First-principles data

r2SCAN gives CrB-type NbB (Cmcm) (+2.25% biaxial strain in the (001) plane, other dimensions held) a mean distance to the nearest neighbour of 2.161 Å, a shortest distance from B to its first shell of neighbours of 1.879 Å and a longest distance from B to its first shell of neighbours of 1.879 Å. HSE06 predicts that Li2Nb6O30Ti7 (P3) (-4.5% strain along the [1-100] axis, no transverse cell relaxation) has a mean distance to the nearest neighbour of 1.846 Å, a shortest distance from Li to its first shell of neighbours of 1.860 Å and a longest distance from Li to its first shell of neighbours of 1.984 Å. r2SCAN+D3(BJ) predicts that Cl6PbSr (R-3m) (cell parameters taken from SrPtCl6) has a mean distance to the nearest neighbour of 2.539 Å and a mean distance from the Pb site to its 6 nearest neighbours of 2.462 Å. r2SCAN+rVV10 gives Bi2Ge3Te6 (R3m) (+1.5% strain along the [11-20] axis, no transverse cell relaxation) a mean distance to the nearest neighbour of 2.935 Å, a shortest distance from Bi to its first shell of neighbours of 3.039 Å and a longest distance from Bi to its first shell of neighbours of 3.261 Å. r2SCAN gives Cr3Se4 (R-3) (cell parameters taken from Mo3Se4) a mean distance to the nearest neighbour of 2.419 Å and a mean distance from the Cr site to its 9 nearest neighbours of 2.496 Å. r2SCAN predicts that lutetium tantalate (LuTaO4) (Cmc2_1) (cell parameters taken from LaTaO4) has a mean distance to the nearest neighbour of 2.009 Å and a mean distance from the Lu site to its 9 nearest neighbours of 2.605 Å. HSE06+D3 predicts that C8O4Te2 (Pnnm) (+3% biaxial strain in (001), no Poisson relaxation) has a mean distance to the nearest neighbour of 1.378 Å, a shortest distance from C to its first shell of neighbours of 1.204 Å and a longest distance from C to its first shell of neighbours of 1.491 Å. r2SCAN gives Al6Si5 (R-3c) (cell parameters taken from Al6Ge5) a mean distance to the nearest neighbour of 2.498 Å and a mean distance from the Si site to its first shell of neighbours of 2.561 Å. HSE06+D3 gives AsFS3 (Pc) (cell parameters taken from PS3F) a mean distance to the nearest neighbour of 1.905 Å and a mean distance from the As site to its first shell of neighbours of 1.742 Å. HSE06 gives open-framework silicon (Si24) ([010], [100] shear strain component = +2.25%) a mean distance to the nearest neighbour of 2.335 Å, a shortest distance from Si to its first shell of neighbours of 2.332 Å and a longest distance from Si to its first shell of neighbours of 2.372 Å. r2SCAN predicts that Al5Co2 (P6_3/mmc) (+1.6% biaxial strain in (11-20), no Poisson relaxation) has a mean distance to the nearest neighbour of 2.383 Å, a shortest distance from Al to its first shell of neighbours of 2.344 Å and a longest distance from Al to its first shell of neighbours of 3.122 Å. r2SCAN predicts that Au8Ni (I4/mmm) (+2% strain along the [100] axis, no transverse cell relaxation) has a mean distance to the nearest neighbour of 2.830 Å, a shortest distance from Au to its first shell of neighbours of 2.801 Å and a longest distance from Au to its first shell of neighbours of 3.052 Å. r2SCAN predicts that FeInRuV (F-43m) (cell parameters taken from TaRuFeIn) (remark: doubtful) has a mean distance to the nearest neighbour of 2.693 Å and a mean distance from the V site to its 8 nearest neighbours of 2.693 Å. r2SCAN predicts that Al5NbTi2 (I4/mmm) ([100], [001] shear strain component = +4.5%) has a mean distance to the nearest neighbour of 2.735 Å, a shortest distance from Al to its first shell of neighbours of 2.704 Å and a longest distance from Al to its first shell of neighbours of 2.944 Å. PBEsol gives PrCuO3 (R-3c) (+3.38% shear strain between [11-20] and [0001]) a mean distance to the nearest neighbour of 2.015 Å, a shortest distance from Pr to its first shell of neighbours of 2.222 Å and a longest distance from Pr to its first shell of neighbours of 2.233 Å. r2SCAN predicts that Al2Nb (P6_422) (cell parameters taken from WAl2) has a mean distance to the nearest neighbour of 2.641 Å and a mean distance from the Nb site to its 10 nearest neighbours of 2.731 Å.